| formula | space group | system | functional | remark | result | experiment |
|---|---|---|---|---|---|---|
| HfZr2N3 | Immm | - | GGA-PBE | - | volume 12.0 Å³ per atom | - |
| InVO₃ | Pnma | (001)-oriented surface, 10.4 Å thin film | r²SCAN | - | magnetic moment 0.30 μB per atom | - |
| GaAlAsSb | P3m1 | (112̄0)-oriented surface, 4.2 Å thin film | WC | - | ionization energy 5.28 eV | - |
| GaAlB₂N₄ | Cm | - | GGA-PBEsol | - | lattice constant a 10.51 Å; lattice constant b 2.827 Å; lattice constant c 5.015 Å; density 4.380 g/cm³; mean distance to the nearest neighbour 1.666 Å; β of the conventional cell 117.5 ° | - |
| Si₆C₅Ge | P31m | neutral carbon monovacancy (V_{C}) (site 2 of 2), 36-atom cell, chemical potentials of the pure elements | GGA-PBEsol | doubtful: it includes the strain energy of another functional's geometry | formation energy 2.68 eV | - |
| GaBN₂ | P3m1 | tin on the gallium site (Sn_{Ga}) (site 1 of 3), 1/12 substitution | GGA-PBEsol | - | net spin moment of the cell 0.934 μB; largest spin moment on one atom 0.179 μB | - |
| Ga2SeS | P63mc | sheet, 2 layers | HSE06@PBE | - | theoretical band gap 2.55 eV | - |
| WC-type ZrTe | - | (112̄0)-oriented surface, 3.8 Å thin film | GGA-PBE | - | density of states within about 0.2 eV of the Fermi level 1.419 states/eV per atom | - |
| RuNiSi₄ | P4/mmm | (101)-oriented surface, 12.7 Å thin film | MACE-MPA-0 (machine-learned potential) | - | surface energy 1.05 J/m² | - |
| Si | Ia3̄ | (001)-oriented surface, d_slab = 13.3 Å, hydrogen termination | GGA-PBE | - | electron affinity 4.18 eV | - |
| HfCoNiSi2 | I-4m2 | (100) surface, 7.4 Å film | AM05 | doubtful: the cells may differ in a second way, such as a distortion that only some of them made, so their differences needn't come from the stated change | density of states within about 0.2 eV of the Fermi level 0.716 states/eV per atom | - |
| BiSbSeTe₂ | P2/m | nanosheet, 2L | r2SCAN+D3(BJ) | - | electron effective mass 0.10 electron masses | - |
| Mo | Im-3m | (001) surface, 7.8 Å film | WC | - | density of states within about 0.2 eV of the Fermi level 1.391 states/eV per atom | - |
| GeBi₂Te₄ | R3̄m | antimony on the tellurium site (Sb_{Te}) (6-fold site), 1/16 substitution | optB88-vdW | - | theoretical widest gap near the Fermi level 0.569 eV; theoretical gap between filled and empty levels 0.000 eV | undoped GeBi2Te4 (R-3m): band gap = 0.23 eV |
| MnFe₂ | Fmmm | - | GGA-PBEsol | - | lattice constant a 2.760 Å; lattice constant b 3.911 Å; lattice constant c 11.89 Å; density 8.619 g/cm³; mean distance to the nearest neighbour 2.394 Å; shortest distance between two atoms 2.394 Å | - |
| MgZnO2 | Cm | (010) surface, 6.6 Å film | MACE-MPA-0+D3(BJ) (machine-learned potential) | - | surface energy 1.47 J/m² | - |
| Bi₂InSbS₆ | Cm | nanosheet, 1-layer | PBE+D3(BJ) | - | cleavage energy 0.38 J/m² | - |
| theta-Al₂O₃ | - | (100)-oriented surface, 5.7 Å thin film | HSE06@PBE | - | ionization energy 8.37 eV | - |
| SiGeN2O | P21 | - | B3LYP | - | theoretical band gap 5.71 eV | - |
| HfZrN₂ | C2/m | (010)-oriented surface, 6.5 Å thin film | PW91 | doubtful: it includes the strain energy of another functional's geometry | surface energy 2.81 J/m² | - |
| BPS2O2 | C2 | - | HSE06@PBE | - | theoretical band gap 3.88 eV | - |
| chalcopyrite AgInTe₂ | - | (110)-oriented surface, 9.3 Å thin film | HSE06@PBE | - | ionization energy 5.66 eV | - |
| CsK₃Cl₄ | R3̄m | (112̄0)-oriented surface, 6.9 Å thin film | WC | - | theoretical band gap 4.42 eV | - |
| NiSc | P4/mmm | platinum on the nickel site (Pt_{Ni}), +3% equibiaxial strain parallel to (001), Pt doping level 6.25% | GGA-PBEsol | - | lattice constant a 3.218 Å; lattice constant c 3.046 Å; mean distance from the doped site to its 14 nearest neighbours 2.941 Å; change in volume per atom 0.566 % | - |